HSE06 hybrid DFT gives In1 Pd3 (Pmmn) a lowest optical phonon frequency at Γ (imaginary shown as negative) of 60.84 1/cm.
rigid-ion Morse (force field) predicts that gahnite (zinc aluminate) (ε_[110] = -1.5%, uniaxial) has a lowest optical phonon frequency at Γ (imaginary shown as negative) of 191.2 1/cm.